formula; symmetry; method; total (electronic + ionic) dielectric constant
WOCl4; I4; r²SCAN+D4; 5.6
Na2LiBe2F7; P-421m; DFT-r2SCAN; 6.4